Simulation summary

Calculations on N₂H₄* + Cl* → NH₂NH* + HCl* over Mo(110) at an Cl precoverage of 5.3 per nm² (1.12 nm² cell) with RPBE//rev-vdW-DF2 (remark: the layer rearranges into a higher form than its reference, and a lower one may exist) yield an activation barrier from the separately adsorbed reactants of 0.98 eV.
Calculations on the reaction Ru(cymene)* + O* → Ru* + cyclo[C(CH(CH3)2)CHCHC(CH3)(O)CHCH]* on Ru(10-15) (cymene: p-cymene) with r2SCAN+rVV10//rev-vdW-DF2 (remark: the same calculation in rev-vdW-DF2 missed its lab check; only an estimate, as no saddle converged) yield an activation barrier from the separately adsorbed reactants of 3.23 eV.
Calculations on the reaction Rh(acac)3* + H* → Rh(acac)2* + Hacac* on Rh(111) (Hacac: acetylacetone (enol), acac: acetylacetonate) with optB88-vdW//rev-vdW-DF2 (remark: the same calculation in rev-vdW-DF2 missed its lab check; only an estimate, as no saddle converged) yield an activation barrier from the separately adsorbed reactants of 1.56 eV.